With DD-RSH-CAM, we obtain for a W_Al center in ordered AlSb₀.₇₅As₀.₂₅ (#215) (atomically ordered alloy) a nearest-neighbour W–As distance, charge state 0 of 2.51 Å, a magnitude of the W displacement from its lattice site for defect charge 0 of 0.30 Å, a nearest-neighbour W–As distance, charge state -1 of 2.53 Å and a magnitude of the W displacement from its lattice site for defect charge -1 of 0.25 Å.